1. trigonal Sn2ZrS3Se3 (P3m1, no. 156), +0.5% isotropic strain within the (0001) plane: r2SCAN+D3(BJ) mean atomic volume 24.7 Å^3/atom
2. trigonal HgYCsBr6 (P312, no. 149): DFT-LDA (remark: doubtful: it relaxed to a cell whose proportions differ from the given one's by over 8%) mean atomic volume 36.1 Å^3/atom